formula & symmetry & case & theory & remark & result \\
\hline
amorphous Al2O3 with 7.2 OH per nm² & - & band of the O-H stretch of OH bonded to Al (the lower in wavenumber of 2 such; one mode per cell) at the reacting site before the step O-H* + HfCl4 → O-HfCl3* + HCl, 1.1 nm² cell & rev-vdW-DF2 & such values missed their lab check in r2SCAN+rVV10; one small patch, and a learned potential made the glass; other bonds also changed, which the equation doesn't show & harmonic wavenumber 3722 cm-1 \\
the gas-phase protolysis Ni(EtCp)2 + N2H4 → Ni(NH2NH)(EtCp) + EtCpH & - & EtCpH: 1-ethylcyclopentadiene & PBE0-D3(BJ)//ωB97X-D3(BJ) & the same calculation in ωB97M-V missed its lab check on transition metals' reaction enthalpies & reaction enthalpy at 298 K 106.1 kJ/mol \\
Ti(CH3)2Cp2 adsorbed on Si/Ti-terminated C54-TiSi2(131) (axes a < b < c) & - & - & r²SCAN+rVV10//rev-vdW-DF2 & the same calculation in rev-vdW-DF2 missed its lab check & adsorption energy (negative if bound) -1.99 eV; formation energy (against Ti(s), CH4(g) and H2(g)) 10.74 eV \\
silicon (100) surface, initially bare with p(2×2) buckled dimers, with 1.7 × 10¹⁴ I atoms/cm² adsorbed & - & removal of one surface atom as SiI(g), A = 1.18 nm² per surface cell & HSE06//r²SCAN+rVV10 & not checked against measurements; an upper bound & removal energy (at the easiest site found, with any ligands taken from the surface) 5.75 eV \\
clean hexagonal La2O3(0001) & - & O atom (bonded to C; O-C 1.15 Å) of intact adsorbed Mo(CO)6, adsorbate coverage of 0.83 per nm² & PBEsol ΔSCF on r²SCAN+rVV10 geometries & not checked against measurements; a bond of the surface opens; a little less sure, as it converged slowly & core-level O 1s binding-energy shift (relative to O bonded to C in gaseous hexacarbonylmolybdenum) -2.46 eV \\
gas-phase reaction WF6 + Si(NH2)(OSiH3)3 → W(NH2)F5 + SiF(OSiH3)3 & - & second reactant: a molecular model of an amino group on oxide; surface modeled: silicon oxynitride & r²SCAN-D4//ωB97X-D3(BJ) & not checked against measurements; DFT didn't confirm the whole path & transition-state enthalpy at 298 K (relative to the separated reactants, singlet path, step 1 of 2) 29.3 kJ/mol \\
w-AlN(0001) capacitor (Pt(111) electrodes, shorted, V = 0) & - & 8 cation planes thick, fcc Pt strained to fit the film, abrupt single-domain model, with 2/3 N added for each outermost cation at its top interface, polarized away from the top interface & LDA on r²SCAN+rVV10 geometries & the same calculation in HSE06 missed its lab check; an electrode reconstructed & electron barrier (interface that the polarization points away from) 3.37 eV; electron barrier (interface that the polarization points toward) 3.06 eV; hole barrier (interface that the polarization points away from) 0.94 eV; hole barrier (interface that the polarization points toward) 1.25 eV \\
HfO2 in the tetragonal P42/nmc structure with Ba replacing 6.25% of the cations, charge-balanced by vacancies on 3.12% of the O sites & - & film constrained in plane to the (111) net of the polar phase, biaxially strained by +2%, own lowest-energy orientation, alloy modeled by one Hf30Ba2O62 SQS & DFT-LDA & the same calculation in r2SCAN+rVV10 missed its lab check; the tetragonal cell is distorted, and is tetragonal only on average & energy relative to the polar Pca21 film 8.3 meV per formula unit \\
threefold-coordinated Ga atom with one dangling bond and three N neighbours, near the interface between Si3N4 and the polar faces of Al0.25Ga0.75N & - & 0.6 Å into the Al0.25Ga0.75N from interface 1, the metal face, (0001), of Al0.25Ga0.75N against Si3N4, total charge 0, reaction: Ga-H → bare Ga + H on a nearby anion & RPBE + transition-state theory with a kT/h prefactor & one path at one site in one model; a route with other bond changes is lower; the products have a lower arrangement; not checked against measurements & log10 of the zero-point-corrected reverse rate per second (at 125 °C) 2.0; log10 of the zero-point-corrected reverse rate per second (at 400 °C) 6.7 \\
HfZrO4 & Pc & Ti on Hf's site next to Y on Hf's site, polar orthorhombic phase, Hf and Zr in alternate (001) planes, charge 0, spin 1/2, about C1 symmetry, nucleus: Hf with 7 O at 2.09 to 2.21 Å, 2.13 Å from the atom with the most spin & PBEsol on HSE06 geometries & a lower, rearranged state exists & net spin on the atom (in its Voronoi cell) -0.006 electrons \\
amorphous TeO2 & - & reaction Te-O + HF → Te-F + H-O of one molecule with one Te-O bond, at one 2.13 Å bond picked as typical, with the attacked Te bonded to 4 O, and the leaving O to 2 Te at an angle of 132° to the bond & PBE0-D3(BJ) on r²SCAN+rVV10 geometries & a learned potential made the glass & computed gap of the cell at Γ (before the molecule comes) 4.68 eV \\
rock-salt MgO & - & substitutional copper on the magnesium site (Cu_Mg), total spin moment of 1 μB in the 0 charge state and 0 μB in the -1 charge state & HSE06 hybrid DFT & - & transition level above valence band (0/-1) 3.80 eV; transition level below conduction band (0/-1) 2.74 eV \\
α-cristobalite SiO2(101) surface with 4.9 single silanol groups per nm² & - & band of the Si-O stretch of OH bonded to Si (mixed with the motion of the slab's own bonds; the higher in wavenumber of 2 such; one mode per cell) at the reacting site after the step Ge-O-H* + HfCl4 → Ge-O-HfCl3* + HCl (earlier: GeCl4 binds at O-H and loses Cl as HCl, then H2O replaces the grafted group's Cl with OH, releasing HCl (three times)), A_cell = 1.6 nm² & GGA-PBEsol & such values missed their lab check in r2SCAN+rVV10; the product may have lower forms & harmonic wavenumber 973 cm-1 \\
beta-Si3N4 (0001) (clean surface) & - & surface N atom (bonded to H and 2 Si; 0.3 Å below the adsorbate-free surface's top heavy atom) beside reacted iPrOH (split into C3H7O (on Si) and H (on N)), adsorbate coverage of 0.67 per nm² & r²SCAN+rVV10 & the surface is metastable, as it has a lower form; other products may be lower & bond length N-H 1.01 Å; bond length N-Si 1.71 Å \\
OH dissociation (OH* → H* + O*) on Al/Rh-terminated RhAl(110) carrying 8.9 preadsorbed O per square nanometre & - & lateral cell area: 1.01 nm² & harmonic transition-state theory on RPBE//rev-vdW-DF2 & the surface itself rearranges; the barrier may be too high, as the path starts above the reactants' lowest state; the layer rearranges into a higher form than its reference, and a lower one may exist; may include a further rebuilding of the surface & log10 of the forward rate constant in s⁻¹ (200 °C) -5.1; log10 of the forward rate constant in s⁻¹ (300 °C) -2.1; log10 of the forward rate constant in s⁻¹ (400 °C) 0.1 \\
Mo3Si & Pm-3n, No. 223 & indium diffusing interstitially & r2SCAN meta-GGA & - & Bader charge of In (in the lowest state) -0.10 e; magnetic moment of In (in the lowest state) 0 μB; relaxation volume (in the lowest state) 28.3 Å³; shortest In-Mo distance (in the lowest state) 2.67 Å; shortest In-Si distance (in the lowest state) 3.24 Å \\
C & Fd-3m, No. 227 & substitutional molybdenum (Mo_C), +1 charge state with 1 unpaired e⁻ & PBEsol (partly with r²SCAN force constants) + T-matrix & not checked against measurements; leaves out scattering by the defect's spin or reorientation; rough, as its electronic state depends on the k-points; sensitive to a small gap between the defect's levels & lowest resonant phonon-scattering frequency (sharp or broad, from the scattering phase shifts) 2.8 THz \\
wurtzite AlN & - & silicon–vacancy complex (Si_Al–V_Al), charge -1, spin 1/2, about C1 symmetry, nucleus: Al with 4 N at 1.89 to 1.90 Å, 4.62 Å from the atom with the most spin & PBEsol on HSE06 geometries & - & quadrupole coupling eQVzz/h of ²⁷Al 1.72 MHz; net spin on the atom (in its Voronoi cell) 0.004 electrons \\
zinc-blende GaAs & - & silicon–vacancy complex (Si_As–V_As), total spin moment of 0 μB in the 0 charge state and 1 μB in the -1 charge state & HSE06 hybrid DFT & one charge is never the lowest (negative U); other motions may carry the capture; such barriers missed their lab check, and real ones can be far lower & Marcus capture barrier (hole capture at charge -1) 0.27 eV \\
Pt/1T-HfS2 monolayer (single adatom) & - & - & transition-state theory on r²SCAN+rVV10 & this method missed its lab check on barriers & rate per path of hopping in the easiest direction (25 °C) 110 s⁻¹; rate per path of hopping in the easiest direction (100 °C) 13000 s⁻¹; rate per path of hopping in the easiest direction (250 °C) 3e+06 s⁻¹; rate per path of hopping in the easiest direction (400 °C) 5.9e+07 s⁻¹ \\
fluorinated m-HfO2(-111) at a coverage of 18.3 F atoms nm⁻² & - & surface Hf atom (bonded to 3 O, 4 F and H; 2.1 Å below the adsorbate-free surface's top heavy atom) beside intact adsorbed SiH2(NHtBu)2, adsorbate coverage of 0.76 per nm² & r²SCAN on r²SCAN+rVV10 geometries & the surface is metastable, as it has a lower form; a bond of the surface opens & Bader charge of Hf (ground state) 2.67 e \\
cubic Sc2O3 & - & germanium diffusing interstitially, path: the lowest for long-range travel, charge +4 & DD-r²SCAN & not checked against measurements & lowest principal value of the saddle's elastic dipole less the ground state's orientation average (positive if it expands the crystal) -8.2 eV; middle principal value of the saddle's elastic dipole less the ground state's orientation average (positive if it expands the crystal) 7.6 eV; highest principal value of the saddle's elastic dipole less the ground state's orientation average (positive if it expands the crystal) 20.8 eV \\
the aqueous oxidation of the Si-Si bond of SiH3-SiH3 (a cluster model of silicon) by H2O2 & - & 4 further explicit waters, etchant at 1 mol/L, multistep oxidation & ωB97M-V/SMD//B3LYP-D4 & this method missed its lab check; the change with temperature is unreliable & Gibbs energy barrier at 80 °C (largest rise from the reactants or any minimum reached first) 136.0 kJ/mol; log10 of the Eyring rate per bond in s⁻¹ (80 °C, 1 mol/L of etchant) -7.3 \\
surface-bound CH2CHCHCH2 on aluminum-terminated Ni2Al3(10-11) & - & - & detailed balance with unit sticking on RPBE//rev-vdW-DF2 & the same calculation in rev-vdW-DF2 missed its lab check on binding energies & log10 of the desorption rate constant in s⁻¹ (200 °C) 0.6; log10 of the desorption rate constant in s⁻¹ (300 °C) 3.6; log10 of the desorption rate constant in s⁻¹ (400 °C) 5.7 \\